Computed values

HSE06 ΔSCF on r²SCAN geometries run on rutile tin(IV) oxide, Ta_Sn–Zn_Sn center, charge -1, atom: O with 1 Ta at 1.88 Å, 1 Sn at 2.04 Å and 1 Zn at 2.30 Å, 1.9 Å from the defect (remark: such values missed their lab check) finished: core-level O 1s binding-energy shift (relative to the perfect crystal) = -0.54 eV
PW6B95-D3(BJ)//ωB97X-D3(BJ) run on gas-phase addition of H₂ to MoOCl₄ to form MoH(OH)Cl₄ (remark: not checked against measurements) finished: reaction enthalpy at 298 K = 70.1 kJ/mol
rev-vdW-DF2//r²SCAN+rVV10 run on ZnF2(110), reaction Zn* + 2 F* + 2 Sn(acac)2(g) → Zn vacancy + Zn(acac)2(g) + 2 SnF(acac)(g) at a top Zn atom (originally bonded to 5 F), 1.65 nm² cell (remark: r2SCAN+rVV10 missed its lab check on which materials etch) finished: overall reaction energy per atom removed = 1.78 eV
scalar-relativistic ωB97M-V run on an isolated pair of neutral S and Ar atoms, lowest electronic state found, head-on collision, by centre-of-mass energy (remark: not checked against measurements) finished: distance of closest approach (at 1000 eV) = 0.4398 Å, distance of closest approach (at 3000 eV) = 0.2779 Å
DFT-PBEsol run on Ca/Ti co-substituted wurtzite GaN with cation-site fractions of 8.33% Ca and 8.33% Ti, (0001) film at +2% biaxial strain, one quasi-random Ga40Ca4Ti4N48 cell (remark: not checked against measurements) finished: lattice constant a = 3.307 Å, lattice constant c = 5.136 Å
r²SCAN+rVV10//rev-vdW-DF2 run on the reaction CH2* → CH* + H* on Si-terminated CoSi2(111) (remark: the same calculation in rev-vdW-DF2 missed its lab check) finished: activation barrier from the adsorbed reactant = 1.81 eV
hybrid DFT (HSE06) run on Si2ON2 (space group Cmc21), interstitial Pd (remark: a lower state may be missing; this method missed its lab check) finished: highest stable charge = 2 e, lowest stable charge = -2 e
ωB97X-D3(BJ) run on gaseous SiBrI3⁻, doublet, anion of: bromotriiodosilane finished: largest I-Si-I angle = 145 degrees
DFT (r2SCAN) run on low-density amorphous InGaZnO₄ (5.53 g/cm³), O atom (bonded to 2 In and 1 Zn; 3.06 Å from the defect) at an O vacancy (charge 0; the missing O was bonded to 3 In and 1 Zn; nearest metals In at 1.7 Å, Zn at 2.0 Å, In at 2.5 Å, In at 2.9 Å and In at 2.9 Å) (remark: not checked against measurements; a learned potential made the glass; with the core hole its sign may differ) finished: initial-state O 1s binding-energy shift (relative to its element's mean in the defect-free film) = -0.18 eV, initial-state O 1s binding-energy shift (relative to the same atom without the defect) = 0.29 eV
transition-state theory on optB88-vdW//r²SCAN+rVV10 run on clean Mo(110) surface, HfCl4 adsorbed on a full inhibitor layer of butylphosphonic acid (bound by BuPO3H2 → PC4H10O3* + ½ H2; 5.9 per nm²), less one molecule per cell,, 1.54 nm² cell (remark: not checked against measurements; the reference layer relaxed to a lower form; with estimated vibrations) finished: log10 of the rate constant of molecular desorption in s⁻¹ (150 °C) = 11.5, log10 of the rate constant of molecular desorption in s⁻¹ (250 °C) = 12.5, log10 of the rate constant of molecular desorption in s⁻¹ (350 °C) = 13.1
ωB97M(2)//PBE0-D3(BJ) run on the gas-phase reaction InH2 → InH + H (remark: not checked against measurements) finished: bond dissociation enthalpy at 298 K = 143.4 kJ/mol
optB88-vdW//rev-vdW-DF2 run on loss of one I atom from adsorbed SiI₃CH₃ to the surface, forming SiI₂CH₃* and I*, on Si-terminated TiSi₂ (C54) (111) (remark: the same calculation in rev-vdW-DF2 missed its lab check) finished: activation barrier from the adsorbed reactant = 0.31 eV, energy of the transition state relative to the gas-phase reactant = -0.46 eV
rev-vdW-DF2 run on elementary step SiH₂OC(CH₃)(CHC(CH₃)(O))* → acac* + SiH₂* over the Co/Si-terminated CoSi(100) slab, acac: acetylacetonate (remark: further bonds break past the saddle) finished: O-Si distance in the transition state (breaking bond) = 2.55 Å, magnitude of the transition state's imaginary frequency (rigid slab) = 75 cm-1, net Bader charge on the adsorbate in the transition state = -1.23 e, zero-point correction to the forward barrier = -0.08 eV
r²SCAN with half a core hole run on In-Ga-Zn oxide (amorphous, 1:2:1 metal atomic ratio), O atom (of a hydroxyl; neighbours Zn at 1.92 Å (which has 4 O), Zn at 1.99 Å (5 O); H at 0.964 Å; 0.96 Å from the defect) at interstitial H (charge +1; as a hydroxyl; nearest metals Zn at 2.4 Å, Zn at 2.5 Å, Zn at 2.7 Å, Ga at 3.1 Å and Ga at 3.1 Å), 1 eV broadening, energy scale calibrated to ZnO's measured peak (remark: such values missed their lab check; a learned potential made the glass) finished: onset of the O K-edge absorption (where the cross-section reaches 0.25 Mb) = 533.61 eV, centroid of the O K-edge absorption (over 528 to 548 eV) = 539.92 eV, peak energy of the O K-edge absorption (the only peak) = 536.9 eV
r²SCAN+rVV10 run on O-deficient, Y-doped monoclinic Hf₀.₅Zr₀.₅O₂ (P21/c), 6.25% of cation sites holding Y and 1.56% of O sites empty for charge neutrality, stress-free, one quasi-random Hf15Zr15Y2O63 cell (remark: not checked against measurements) finished: energy relative to the polar Pca21 phase = -28.1 meV per formula unit
DD-PBE0 on HSE06 geometries run on monoclinic HfO2 (space group P21/c), Sn on Hf's site, charge +1, spin 1/2, about C1 symmetry, nucleus: Hf with 7 O at 2.04 to 2.24 Å, 2.24 Å from the atom with the most spin (remark: the isotropic part lacks core polarization) finished: isotropic ¹⁷⁷Hf hyperfine coupling a = -13.9 MHz, axial ¹⁷⁷Hf hyperfine coupling b (A∥ = a + 2b) = -0.69 MHz